Simulation summary

| Compound | Case | Functional | Remark | Result |
|---|---|---|---|---|
| Zr_Si in IrSi(011) (Si termination, depth 2.7 Å) | cell edges b₀ < a₀ < c₀ | rev-vdW-DF2 | a whole plane shifted sideways, so it may depend on the slab's size | height of Zr above the clean surface's top atoms -2.30 Å; displacement of Zr from the lattice site 0.38 Å; distance from Zr to the nearest Ir 2.53 Å; distance from Zr to the nearest Si 2.99 Å; Bader charge of Zr 1.68 e; largest displacement of a host atom 0.61 Å |
| one substitutional Zr at a first-layer N site on TiN(100) | zirconium relaxes away from the ideal site | rev-vdW-DF2 | metastable, as the impurity lies lower away from the site | height of Zr above the clean surface's top atoms 1.52 Å; displacement of Zr from the lattice site 1.52 Å; distance from Zr to the nearest Ti 2.78 Å; distance from Zr to the nearest N 3.38 Å; Bader charge of Zr -0.15 e; largest displacement of a host atom 0.14 Å |
| single Zr impurity on a subsurface Ni site 1.7 Å deep in ferromagnetic Ni(100) | - | rev-vdW-DF2 | - | height of Zr above the clean surface's top atoms -1.55 Å; displacement of Zr from the lattice site 0.14 Å; distance from Zr to the nearest Ni 2.51 Å; Bader charge of Zr 1.39 e; change in the slab's magnetic moment -3.7 μB; largest displacement of a host atom 0.22 Å |
| Zr_Si in PtSi(011) (Si termination, depth 1.9 Å) | cell edges b₀ < a₀ < c₀ | rev-vdW-DF2 | - | height of Zr above the clean surface's top atoms -1.96 Å; displacement of Zr from the lattice site 0.55 Å; distance from Zr to the nearest Pt 2.64 Å; distance from Zr to the nearest Si 2.89 Å; Bader charge of Zr 1.70 e; largest displacement of a host atom 1.01 Å |